With PBEsol on HSE06 geometries, we obtain for La on Hf's site next to Si on Hf's site in monoclinic HfO2 (space group P21/c) (charge 0, spin 1/2, about C1 symmetry, nucleus: Hf with 7 O at 2.01 to 2.33 Å, 2.11 Å from the atom with the most spin) (remark: a lower, rearranged state exists; the isotropic part lacks core polarization) an isotropic hyperfine coupling constant of ¹⁷⁷Hf of -10.6 MHz and an axial part (A∥ − A_iso)/2 of the ¹⁷⁷Hf hyperfine tensor of 0.48 MHz.